DFT results

| crystal | space group | functional | result |
|---|---|---|---|
| NaTlNpCl6 | P-31c | r²SCAN+U | ⟨V_Bader⟩(Na) 9.3 Å3; ⟨V_Bader⟩(Tl) 34.1 Å3; ⟨V_Bader⟩(Np) 18.4 Å3; ⟨V_Bader⟩(Cl) 36.3 Å3 |
| Ti2RhIr5 | Pbam | r²SCAN | ⟨V_Bader⟩(Ti) 8.4 Å3; ⟨V_Bader⟩(Rh) 14.7 Å3; ⟨V_Bader⟩(Ir) 16.5 Å3 |
| MgNi2H3 | Cmce | r²SCAN | ⟨V_Bader⟩(Mg) 5.5 Å3; ⟨V_Bader⟩(Ni) 12.9 Å3; ⟨V_Bader⟩(H) 4.7 Å3 |
| Rb2In2Sb2O | C2/m | r²SCAN+rVV10 | ⟨V_Bader⟩(Rb) 28.1 Å3; ⟨V_Bader⟩(In) 23.2 Å3; ⟨V_Bader⟩(Sb) 46.4 Å3; ⟨V_Bader⟩(O) 18.5 Å3 |
| Mn7Al12 | P-1 | r²SCAN | ⟨V_Bader⟩(Mn) 18.4 Å3; ⟨V_Bader⟩(Al) 12.3 Å3 |
| Ni3Bi2Te2 | C2/m | r²SCAN+rVV10 | ⟨V_Bader⟩(Ni) 12.7 Å3; ⟨V_Bader⟩(Bi) 26.8 Å3; ⟨V_Bader⟩(Te) 31.1 Å3 |
| Rb2KAg3Bi2 | R-3m | r²SCAN+rVV10 | ⟨V_Bader⟩(Rb) 28.3 Å3; ⟨V_Bader⟩(K) 26.3 Å3; ⟨V_Bader⟩(Ag) 28.7 Å3; ⟨V_Bader⟩(Bi) 48.4 Å3 |
| HfZrZn | Fmmm | r²SCAN | ⟨V_Bader⟩(Hf) 20.9 Å3; ⟨V_Bader⟩(Zr) 18.6 Å3; ⟨V_Bader⟩(Zn) 19.4 Å3 |